We ran HSE06@PBE on K4ZnAs2 (C2221) and found that its computed E_gap is 1.48 eV. When a 2D sheet of WMoO₆ (ε_biax = +1.5% in plane) is calculated with HSE06 hybrid DFT, the computed E_gap is 1.00 eV. We ran r2SCAN meta-GGA on Si2GeN4 (P1) (remark: without LO-TO splitting) and found that its top zone-centre optical mode is 1023 cm-1. We ran r2SCAN meta-GGA on TaSbO5 (Cmcm) and found that its CBM effective mass is 0.43 m_0.